According to r2SCAN+rVV10, the NbN(100) surface carrying 20.6 adsorbed hydrogen atoms per nm², with no adsorbates beforehand (A = 0.78 nm² per surface cell) (remark: a rebuilt layer, which a real surface needn't reach; from a provisional projection) has an initial-state average ICOHP of the back bonds to N left unbroken, for surface Nb that gains 1 added H neighbours of -3.46 eV and a final-state average ICOHP of the unbroken back bonds to N of surface Nb atoms having 1 added H neighbors of -3.29 eV. According to ωB97M-V/C-PCM//B3LYP-D4, the cleavage of the Ge–Ge bond in the Ge cluster model GeH2(GeH3)-GeH3 by aqueous HF2⁻ (1 M etchant, +6 explicit H2O, direct reaction, no adduct formed) (remark: this method missed its lab check) has a G(reactant complex) − G(separated reactants) at 25 °C of 48.5 kJ/mol, a ΔG(separated reactants → intermediate) at 25 °C, with the bond cleaved and a new substituent on the central atom of 158.8 kJ/mol, a Gibbs energy ΔG of transition state 2 (transfer of hydrogen) relative to the infinitely separated reactants at 25 °C of 168.2 kJ/mol and a G(product complex) − G(separated reactants) at 25 °C of 40.2 kJ/mol.